Calculated properties

r2SCAN gives an H atom (of a hydroxyl; nearest O at 0.970 and 2.09 Å; its O has Ga at 1.96 Å (which has 5 O), Ga at 2.20 Å (6 O), In at 2.34 Å (4 O)) at interstitial H (charge -1; as a hydroxyl; nearest metals Ga at 2.3 Å, Ga at 2.7 Å, Ga at 2.7 Å, Ga at 2.7 Å and In at 2.8 Å) in amorphous InGaO_x (In/Ga = 1/5) (remark: such values missed their lab check, which had only other elements; a learned potential made the glass; metals trap two of the electrons, and in HSE06 such forms are almost never as stable as charge +1; includes a lasting rearrangement of the glass) a quadrupole coupling C_Q of ²H of 0.282 MHz and a field-gradient asymmetry η of 0.07.

LDA on r2SCAN+rVV10 geometries gives a freestanding (0001)-oriented α-Al2O3 (corundum structure, R-3c) film 7 cation layers thick (p(2×2), bare surfaces, 1 Ga_Al per 78 Å² cell in the top cation layer, hkl on a = 4.8, b = 4.8, c = 13.0 Å) (remark: not checked against measurements) a solution energy (taking up β-Ga2O3 and giving off corundum) of -0.533 eV per Ga and a change on doping in the vacuum-level step (face near the dopants minus far face) of -0.01 eV.

r2SCAN gives an O atom (bonded to 2 Ga and 1 Zn; 3.32 Å from the defect) at interstitial H (charge +1; as a hydroxyl; nearest metals Ga at 2.3 Å, Ga at 2.4 Å, Ga at 2.5 Å, Ga at 2.6 Å and Ga at 3.4 Å) in amorphous GaZnO_x (Ga/Zn = 5/1) (remark: not checked against measurements; a learned potential made the glass; includes a lasting rearrangement of the glass; without the cell's charged background, about 0.2 eV higher per unit of positive charge; with the core hole its sign may differ) an initial-state O 1s binding-energy shift (relative to its element's mean in the defect-free film) of -0.48 eV and an initial-state O 1s binding-energy shift (relative to the same atom without the defect) of -0.13 eV.

r2SCAN molecular dynamics gives one impact of a neutral 25 eV Ar atom on α-cristobalite SiO2(101) surface carrying 4.9 OCH3 per nm² (perpendicular incidence, path missing H (1.9 Å above the top) by 2.00 Å and H (0.6 Å above the top) by 1.51 Å, slab temperature 0 K, depth origin at the host's highest atom, increasing downward) (remark: the total energy wasn't well conserved; one trajectory, not a mean) a kinetic energy of the slab (at 292.7 fs) of 4.41 eV.

HSE06 gives the gallium–nitrogen complex (Ga(In)–N(O)) in bixbyite indium(III) oxide (charge +2, spin 1/2, on the In site with 6 O at a mean 2.19 Å, about C1 symmetry, nucleus: In with 6 O at 2.13 to 2.34 Å, 3.32 Å from the atom with the most spin) (remark: the isotropic part lacks core polarization) a principal ¹¹⁵In hyperfine value (smallest in size) of 69.3 MHz, a principal ¹¹⁵In hyperfine value (middle in size) of 70.0 MHz and a principal ¹¹⁵In hyperfine value (largest in size) of 92.7 MHz.

r2SCAN+rVV10 on rev-vdW-DF2 geometries gives an ordered monolayer of the carboxylic acid C19H38O2 (R-COOH → RCOO* + ½ H2, R = octadecyl) on bare Cu(110) surface (coverage 4.46 molecules nm⁻², 2 per surface cell) (remark: not checked against measurements; a thicker slab binds a little more weakly) a reaction energy per molecule (from the uncoated surface and the gas, negative if favourable) of -2.90 eV.

rev-vdW-DF2 predicts that the reaction SiHN(CH3)2* → SiN(CH3)2* + H* on Si/Ti-terminated Ti5Si3(0001) (remark: this method missed its lab check; the program warned about an electronic state; the barrier may be too low, as DFT didn't follow the whole path) has an activation barrier from the adsorbed reactant of 0.68 eV.

r2SCAN gives B (interstitial) at the commensurate heterointerface of B20-type CoSi(001) and Ru(0001) (ground-state site, 1 solute atom / 0.96 nm², 5:15 surface-cell match, in-plane rotation 11.6°, strain in Ru 2.5% and -1.4%) (remark: an idealized interface, with no sites tried inside the Ru; r2SCAN probably overstates its magnetism; the host has moments that may be an artifact; the interface was relaxed in a higher electronic state) a shortest B-Co distance from the solute of 1.95 Å, a shortest B-Ru distance from the solute of 2.03 Å, a shortest B-Si distance from the solute of 2.25 Å, a Bader charge of the B solute of -0.25 e and a Voronoi volume of the B solute of 8.9 Å³.

LAK with a full core hole on r2SCAN geometries predicts that an O atom (neighbours Zn at 1.94 Å (which has 4 O), Zn at 1.99 Å (4 O), Zn at 2.00 Å (4 O), Zn at 2.00 Å (4 O)) in amorphous GaZnO_x (Ga/Zn = 1/2) (sample 2, generated by quenching, no defect introduced, smeared by 1 eV, energy axis anchored to the peak position measured for ZnO) (remark: not checked against measurements; a learned potential made the glass) has a peak cross-section of the O K-edge absorption (1st of 2 peaks) of 1.35 Mb and a peak cross-section of the O K-edge absorption (2nd of 2 peaks) of 0.43 Mb.

HSE06 ΔSCF on r2SCAN+rVV10 geometries predicts that a surface Ga atom (bonded to 3 As, and to N of the adsorbate; 0.1 Å below the adsorbate-free surface's top heavy atom) beside the adsorbed product of the step NH3 → NH2* + H* (NH3 dissociates at a bond to H) on bare GaAs(110) (coverage 0.74 per nm²) (remark: its lab check passed, but had no case like this; the product may have lower forms) has a core-level Ga 2p3/2 binding-energy shift (relative to the substrate's own line) of -0.29 eV.

HSE06 on r2SCAN geometries predicts that an O atom (bonded to 3 In and 1 Ga; 3.69 Å from the defect) at interstitial H (charge -1; as H on metal; nearest metals In at 1.8 Å, Ga at 2.0 Å, Zn at 2.0 Å, Ga at 2.8 Å and Ga at 3.1 Å) in amorphous In-Ga-Zn oxide (In:Ga:Zn = 3:2:1) (remark: such values missed their lab check; a learned potential made the glass; usually not the lowest form at this charge) has a quadrupole coupling C_Q of ¹⁷O of -3.30 MHz.

HSE06 gives Pt on Si's site next to Se on Si's site in diamond cubic Si (Fd-3m) (charge +1, spin 1/2, about C1 symmetry, nucleus: Si with 4 Si at 2.35 to 2.38 Å, 3.85 Å from the atom with the most spin) (remark: sensitive to the k-mesh; rough, as it's sensitive to the k-mesh; the isotropic part lacks core polarization) a principal ²⁹Si hyperfine value (smallest in size) of -28.9 MHz, a principal ²⁹Si hyperfine value (middle in size) of -30.1 MHz and a principal ²⁹Si hyperfine value (largest in size) of -42.6 MHz.